DFT results

Task: estimate the r2SCAN result for Sr2Pd4In5 in Fmmm.
Answer: 4d-projected local density of states at the Fermi level per eV per strontium atom 0.52, 4d-projected local density of states at the Fermi level per eV per palladium atom 0.23, 5s-projected local density of states at the Fermi level per eV per indium atom 0.054 and 5p-projected local density of states at the Fermi level per eV per indium atom 0.62

Q: What does r2SCAN give for La5MgIn4 in P4/mmm?
A: The 5d-projected local density of states at the Fermi level per eV per lanthanum atom is 0.98, the 4f-projected local density of states at the Fermi level per eV per lanthanum atom is 0.092, the 5s-projected local density of states at the Fermi level per eV per indium atom is 0.041 and the 5p-projected local density of states at the Fermi level per eV per indium atom is 0.36.

Task: estimate the r2SCAN result for V5Fe4Co in P4/mmm.
Answer: 3d-projected local density of states at the Fermi level per eV per vanadium atom 1.09, 3d-projected local density of states at the Fermi level per eV per iron atom 0.43 and 3d-projected local density of states at the Fermi level per eV per cobalt atom 0.33

Q: What does r2SCAN give for Ca2Zn4In3Ga in P-4m2?
A: The 3d-projected local density of states at the Fermi level per eV per calcium atom is 0.35, the 3d-projected local density of states at the Fermi level per eV per zinc atom is 0.011, the 5s-projected local density of states at the Fermi level per eV per indium atom is 0.043, the 5p-projected local density of states at the Fermi level per eV per indium atom is 0.58, the 4s-projected local density of states at the Fermi level per eV per gallium atom is 0.063 and the 4p-projected local density of states at the Fermi level per eV per gallium atom is 0.41.

Task: estimate the r2SCAN result for Y4PdPS2 in P2/m.
Answer: 4d-projected local density of states at the Fermi level per eV per yttrium atom 0.71, 4d-projected local density of states at the Fermi level per eV per palladium atom 0.12, 3p-projected local density of states at the Fermi level per eV per phosphorus atom 0.069 and 3p-projected local density of states at the Fermi level per eV per sulfur atom 0.039

Q: What does r2SCAN give for LaPt2GaGe in P4/nmm?
A: The 5d-projected local density of states at the Fermi level per eV per lanthanum atom is 0.74, the 4f-projected local density of states at the Fermi level per eV per lanthanum atom is 0.077, the 5d-projected local density of states at the Fermi level per eV per platinum atom is 0.35, the 4s-projected local density of states at the Fermi level per eV per gallium atom is 0.026, the 4p-projected local density of states at the Fermi level per eV per gallium atom is 0.46 and the 4s-projected local density of states at the Fermi level per eV per germanium atom is 0.043.

Q: What does r2SCAN give for La2Pd4GeSi3 in P-4m2?
A: The 5d-projected local density of states at the Fermi level per eV per lanthanum atom is 0.74, the 4f-projected local density of states at the Fermi level per eV per lanthanum atom is 0.085, the 4d-projected local density of states at the Fermi level per eV per palladium atom is 0.28, the 4s-projected local density of states at the Fermi level per eV per germanium atom is 0.073, the 4p-projected local density of states at the Fermi level per eV per germanium atom is 0.29 and the 3p-projected local density of states at the Fermi level per eV per silicon atom is 0.50.

Task: estimate the r2SCAN result for Ba8Rh3RuO16 in I4/mmm.
Answer: 5d-projected local density of states at the Fermi level per eV per barium atom 0.037, 4d-projected local density of states at the Fermi level per eV per rhodium atom 1.30, 4d-projected local density of states at the Fermi level per eV per ruthenium atom 0.24 and 2p-projected local density of states at the Fermi level per eV per oxygen atom 0.20

Task: estimate the r2SCAN result for PdAg in C2/m.
Answer: 4d-projected local density of states at the Fermi level per eV per palladium atom 0.45 and 4d-projected local density of states at the Fermi level per eV per silver atom 0.044

Task: estimate the r2SCAN result for Ti3NiAl2C in Fd-3m.
Answer: 3d-projected local density of states at the Fermi level per eV per titanium atom 1.36, 3d-projected local density of states at the Fermi level per eV per nickel atom 0.39, 3p-projected local density of states at the Fermi level per eV per aluminum atom 0.37 and 2p-projected local density of states at the Fermi level per eV per carbon atom 0.055

Q: What does r2SCAN give for Ti6Rh5Pd in Immm?
A: The 3d-projected local density of states at the Fermi level per eV per titanium atom is 1.29, the 4d-projected local density of states at the Fermi level per eV per rhodium atom is 0.43 and the 4d-projected local density of states at the Fermi level per eV per palladium atom is 0.37.

Q: What does r2SCAN give for TiCoRhSn in F-43m?
A: The 3d-projected local density of states at the Fermi level per eV per titanium atom is 0.39, the 3d-projected local density of states at the Fermi level per eV per cobalt atom is 0.083, the 4d-projected local density of states at the Fermi level per eV per rhodium atom is 0.12, the 5s-projected local density of states at the Fermi level per eV per tin atom is 0.003 and the 5p-projected local density of states at the Fermi level per eV per tin atom is 0.058.